With PET-OMat-S (machine-learned potential), we obtain for Mn2FeCo5Ni12 (space group Pm) a ΔH<sub>f</sub> of -0.03 eV per atom.

Calculations on monoclinic Br1 Cl3 Nb1 (space group C2/m, monoclinic) with DFT (LDA) (remark: doubtful: it includes the strain energy of another functional's geometry) yield a ΔH<sub>f</sub> of -1.45 eV per atom.